Q: What does HSE06 give for Os on Ga's site in β-Ga2O3 (C2/m) (charge +2, spin 3/2, on the Ga site with 6 O at a mean 2.00 Å, about Cs symmetry, nucleus: Ga with 6 O at 1.90 to 2.19 Å, 3.14 Å from the atom with the most spin, mean of 2 alike) (remark: the isotropic part lacks core polarization)?
A: The ⁶⁹Ga A-tensor eigenvalue of least magnitude is 27.1 MHz, the gallium-69 hyperfine parameter along the principal axis of second-strongest coupling is 27.4 MHz and the ⁶⁹Ga A-tensor eigenvalue of largest magnitude is 32.2 MHz.

Q: What does HSE06 give for the carbon-gallium pair ($\mathrm{C_{Al}}$–$\mathrm{Ga_{Al}}$) in alpha-aluminum oxide (charge +3, spin 1, about C1 symmetry, nucleus: Ga with 5 O at 1.84 to 2.11 Å, part of the defect, 3.36 Å from the atom with the most spin) (remark: the isotropic part lacks core polarization)?
A: The ⁶⁹Ga A-tensor eigenvalue of least magnitude is -2.15 MHz, the gallium-69 hyperfine parameter along the principal axis of second-strongest coupling is -2.84 MHz and the ⁶⁹Ga A-tensor eigenvalue of largest magnitude is -3.16 MHz.

Q: What does HSE06 give for the chlorine-gallium pair ($\mathrm{Cl_{O}}$–$\mathrm{Ga_{Zr}}$) in monoclinic zirconium dioxide (P2$_{1}$/c) (charge -1, spin 1/2, on the O site with 3 Zr at a mean 2.09 Å, about C1 symmetry, nucleus: Ga with 5 O at 1.90 to 2.11 Å and 1 Cl at 2.34 Å, part of the defect, 4.63 Å from the atom with the most spin) (remark: this charge is never the stable one; the isotropic part lacks core polarization)?
A: The ⁶⁹Ga A-tensor eigenvalue of least magnitude is 1.42 MHz, the gallium-69 hyperfine parameter along the principal axis of second-strongest coupling is 1.64 MHz and the ⁶⁹Ga A-tensor eigenvalue of largest magnitude is 1.77 MHz.

Q: What does HSE06 give for the gallium-scandium pair ($\mathrm{Ga_{Mg}}$–$\mathrm{Sc_{Mg}}$) in periclase (magnesium oxide) (charge +1, spin 1/2, about C2v symmetry, nucleus: Ga with 4 O at 2.02 to 2.17 Å, part of the defect and with the most spin) (remark: this charge is never the stable one; the isotropic part lacks core polarization)?
A: The ⁶⁹Ga A-tensor eigenvalue of least magnitude is 7609 MHz, the gallium-69 hyperfine parameter along the principal axis of second-strongest coupling is 7612 MHz and the ⁶⁹Ga A-tensor eigenvalue of largest magnitude is 7674 MHz.

Q: What does HSE06 give for the cadmium-manganese pair ($\mathrm{Cd_{Ga}}$–$\mathrm{Mn_{Ga}}$) in wurtzite gallium nitride (P6$_{3}$mc) (charge -1, spin 2, about Cs symmetry, nucleus: Ga with 4 N at 1.91 to 1.95 Å, 3.21 Å from the atom with the most spin, mean of 2 alike) (remark: the isotropic part lacks core polarization)?
A: The ⁶⁹Ga A-tensor eigenvalue of least magnitude is 9.32 MHz, the gallium-69 hyperfine parameter along the principal axis of second-strongest coupling is 10.1 MHz and the ⁶⁹Ga A-tensor eigenvalue of largest magnitude is 11.9 MHz.

Q: What does HSE06 give for As on Ga's site next to Te on As's site in zinc-blende GaAs (F-43m) (charge 0, spin 1/2, about C3v symmetry, nucleus: Ga with 4 As at 2.45 to 2.46 Å, 8.11 Å from the atom with the most spin, mean of 6 alike) (remark: the isotropic part lacks core polarization)?
A: The ⁶⁹Ga A-tensor eigenvalue of least magnitude is 50.2 MHz, the gallium-69 hyperfine parameter along the principal axis of second-strongest coupling is 50.4 MHz and the ⁶⁹Ga A-tensor eigenvalue of largest magnitude is 53.4 MHz.